Crystal, Method, Remark, Result
Sn single atom + V_S(top) in free-standing 1T-SnS2 monolayer, r²SCAN+rVV10, this method missed its lab check, "transition-state energy relative to the isolated atom, for passage through the sheet -1.01 eV; transition-state energy for passing through the sheet, relative to bulk Sn 2.38 eV; relative energy of the pass-through transition state (zero: adatom on pristine sheet) 1.33 eV"
"single W atom on suspended pristine single-layer h-BN, 2% biaxial tension applied", r²SCAN+rVV10, this method missed its lab check; the top is a crossing of two electronic states, "transition-state energy relative to the isolated atom, for passage through the sheet 3.74 eV; transition-state energy for passing through the sheet, relative to bulk W 12.10 eV"